First-principles data

MgInMnCl6 [P312] by DFT-HSE06 (remark: doubtful: it includes the strain energy of another functional's geometry) => E_form -1.46 eV atom⁻¹
orthorhombic Ni2Co7 [Immm] by r2SCAN+rVV10 (remark: doubtful: it includes the strain energy of another functional's geometry) => E_form -0.01 eV atom⁻¹
tetragonal PtNi8 [I4/mmm], FM state by DFT-r2SCAN => E_form -0.03 eV atom⁻¹
monoclinic Cu2HgGeSe3Te [Cm] by SCAN+rVV10 (remark: doubtful: it includes the strain energy of another functional's geometry) => E_form -0.20 eV atom⁻¹
MoCr4In [F-43m] by PET-OMat-S (machine-learned potential) => E_form 0.15 eV atom⁻¹
Ti2SiMoC4 [P3m1] by DFT-r2SCAN => E_form -0.09 eV atom⁻¹
AgZn5 [P-62m] by RPA@r2SCAN => E_form -0.06 eV atom⁻¹
orthorhombic La4Au3Ga [Pmm2] by DFT-PBEsol => E_form -0.71 eV atom⁻¹
Sn2S3Te [P3m1] by DFT (LDA) => E_form -0.36 eV atom⁻¹
tetragonal Rh2Al3 [I4/mmm] by PET-OMAD-S (machine-learned potential) => E_form -0.89 eV atom⁻¹
orthorhombic Zn2InSb2 [Fmm2] by rMS-RPBEl (remark: doubtful: it includes the strain energy of another functional's geometry) => E_form 0.06 eV atom⁻¹
trigonal CeAg3As2 [P-3m1] by rMS-RPBEl => E_form -0.46 eV atom⁻¹
cubic RbReF6 [Fm-3m] by DFT-PBEsol => E_form -2.35 eV atom⁻¹
tetragonal WCo2Ni [I-4m2] by RPA@PBEsol (remark: doubtful: it includes the strain energy of another functional's geometry) => E_form 0.05 eV atom⁻¹
Pd2AuTl [P42/mmc] by DFT-PBEsol => E_form -0.15 eV atom⁻¹
Sr2Ni4GeP3 [Amm2] by DFT-r2SCAN => E_form -0.79 eV atom⁻¹